Calculations on Mg3HfTi2Pt6 (space group Cmmm, orthorhombic) with HSE06 yield a calculated band gap of 0.00 eV. With PBEsol, we obtain for Ca3Mn2N4 (space group C2/m, monoclinic) (FM) an average volume per atom of 12.8 A^3/atom. Calculations on PbBe3S3Se (space group Pmm2, orthorhombic) with r2SCAN (remark: doubtful) yield a conduction-band effective mass of 0.72 m_e. Calculations on Co3AgAl4 (space group P4/mmm, tetragonal) with HSE12s yield an average volume per atom of 12.4 A^3/atom. Calculations on Ag6SeO6 (space group R-3) (-2% biaxial strain in the (11-20) plane) with PBEsol yield an average volume per atom of 13.2 A^3/atom. With PBEsol, we obtain for Hf3Zr3GeSi2 (space group P-62m) an average volume per atom of 19.1 A^3/atom. With PBEsol, we obtain for HfWO5 (space group C2/m, monoclinic) a direction-averaged hole mass mh (harmonic mean) of 2.210 m_e. With PBEsol+DMFT, we obtain for ScMnSi (space group P4/nmm, tetragonal) a largest long-lived d-shell local moment in the paramagnetic state of 1.870 μ_B and a largest instantaneous d-shell moment m_inst of 2.564 μ_B. With LDA, we obtain for GeIn2Te4 (space group I-4m2, tetragonal) a near-Fermi-level density of states (DOS, window half-width ≈ 0.2 eV) of 0.607 states/eV per atom. Calculations on W4Ru2CoCu (space group Amm2, orthorhombic) with optB88-vdW yield a near-Fermi-level density of states (DOS, window half-width ≈ 0.2 eV) of 0.711 states/eV per atom. With PET-OMat-S (machine-learned potential), we obtain for ZrAgGe2 (space group P4/nmm, tetragonal) an enthalpy of formation of -0.38 eV atom⁻¹. With HSE06@PBE, we obtain for Tl3AsS3 (space group R3m, rhombohedral) (+1.6% biaxial (0001) strain at constant perpendicular cell length) a calculated band gap of 1.43 eV.